Calculated properties

Crystal, Case, Functional, q_Bader(ads) [e], Change in work function due to adsorption [eV], Wavenumber of the stiffest harmonic adsorbate mode [cm-1]
"N2 on the (111) face of rhodium precovered by N,N′-dimethylacetamidinate at 2.5 per nm²", "1.57 nm² cell, Me-amd: N,N'-dimethylacetamidinate", rev-vdW-DF2, -0.29, 0.11, 2084